Computed values

crystal, symmetry, case, method, remark, result
hexagonal Zr3Ti2Ir3, P63/mcm, "neutral vacancy on the Ir sublattice (V_Ir), 32-atom cell", r²SCAN, -, DOS within ~0.4 eV of EF 0.988 states/eV per atom
monoclinic PtNi7Ge8, Cm, "substitutional Co on the Ni site (Co_Ni) (site 4 of 5), 1 in 14", PBEsol, -, DOS within ~0.4 eV of EF 0.316 states/eV per atom
Ti6NO, P-31c, -, r²SCAN, -, DOS within ~0.4 eV of EF 0.603 states/eV per atom
tetragonal Sr4Fe3IrSi4, P-4m2, "neutral vacancy on the Fe sublattice (V_Fe) (site 1 of 3), 24-atom cell", MN15-L, -, DOS within ~0.4 eV of EF 0.776 states/eV per atom
tetragonal MoPd6Zn, P4/mmm, "neutral interstitial B atom (B_i), 32-atom cell", PBEsol, -, DOS within ~0.4 eV of EF 0.578 states/eV per atom
cubic Li3AlCu12, Im-3m, -, r²SCAN, -, DOS within ~0.4 eV of EF 0.302 states/eV per atom; excess enthalpy over a mechanical mixture of Pm-3m LiCu3 and Pm-3m AlCu3 -9.487 meV per atom
tetragonal Pd4Ag5, I4/mmm, "substitutional Cd on the Ag site (Cd_Ag) (next to 6 Ag and 6 Pd), 1 in 15", AM05, doubtful, DOS within ~0.4 eV of EF 0.492 states/eV per atom
tetragonal Zr4MoIn3, P4/mmm, "neutral Mo self-interstitial (Mo_i), 32-atom cell", PBEsol, -, DOS within ~0.4 eV of EF 0.609 states/eV per atom